reaction Ir(MeCp)(chd)* → Ir(chd)* + (MeCp)* on Ir(211), chd: 1,3-cyclohexadiene | r2SCAN+rVV10//rev-vdW-DF2 (remark: the same calculation in rev-vdW-DF2 missed its lab check; an adsorbate's ring lies on the surface, and has nearly left its metal) | activation barrier from the adsorbed reactant: 0.87 eV